First-principles data

Task: estimate the PBEsol result for a W atom occupying an In lattice site (WIn) in zinc-blende indium(III) arsenide in #216 (net charge: +1, number of unpaired electrons: 2) (remark: the host's gap nearly or wholly closes in this functional).
Answer: isotropic on-site force constant of W 16.5 eV/Å²